{"compound": "SiH₄ adsorbate on a bare β-Ga₂O₃(010) slab", "system": "coverage 0.73 per nm², reacted: split into SiH3 (on O) and H (on Ga), 1 Si-H bond opened", "method": "HSE06-D3//r²SCAN+rVV10", "remark": "not checked against measurements; the surface is metastable, as it has a lower form; other products may be lower", "reactive adsorption energy from the gas (negative if exothermic) [eV]": -2.43}
{"compound": "HCOOH on the 0.5 ML threefold-O (2×1) precovered Mo(110) surface", "system": "coverage 0.89 per nm², reacted: split into CHO2 (on Mo) and H (on O), 1 O-H bond opened", "method": "vdW-DF2", "remark": "not checked against measurements; other products may be lower", "reactive adsorption energy from the gas (negative if exothermic) [eV]": -1.19}
{"compound": "W(NtBu)2(NMe2)2 adsorbed on bare Ru(0001)", "system": "coverage 0.63 per nm², reacted: split into WC10H24N3 (on Ru) and C2H6N (on Ru), 1 W-N bond opened", "method": "vdW-DF2", "remark": "the same calculation in r2SCAN+rVV10 missed its lab check; other products may be lower", "reactive adsorption energy from the gas (negative if exothermic) [eV]": -1.64}
{"compound": "Ta(NMe2)5 adsorbed on amorphous Al2O3 with 7.2 OH per nm²", "system": "coverage 0.45 per nm², reacted: TaC10H31N5 (with H from the surface, on O)", "method": "RPBE-D3//r²SCAN+rVV10", "remark": "not checked against measurements; one small patch, and a learned potential made the glass; the surface is metastable, as it has a lower form; other products may be lower", "reactive adsorption energy from the gas (negative if exothermic) [eV]": -1.86}